DFT results

Q: What does r²SCAN give for orthorhombic rubidium strontium fluoride RbSr2F6 in #69?
A: The average atomic basin volume of rubidium from Bader analysis is 24.8 Å3, the average atomic basin volume of strontium from Bader analysis is 16.5 Å3 and the average atomic basin volume of fluorine from Bader analysis is 16.3 Å3.

Task: estimate the r²SCAN result for orthorhombic Ni-Sn compound Ni3Sn in #59.
Answer: average atomic basin volume of nickel from Bader analysis 11.7 Å3 and average atomic basin volume of tin from Bader analysis 15.1 Å3